First-principles data

At the r2SCAN+U level, BiCaCr2O8 in F222 shows a total spin moment M_spin with spin–orbit coupling (SOC) of 0.99 μB per formula unit.

At the r²SCAN level, Ba4MgSbO8 in Cmmm shows a total spin moment M_spin with spin–orbit coupling (SOC) of 1.00 μB per formula unit.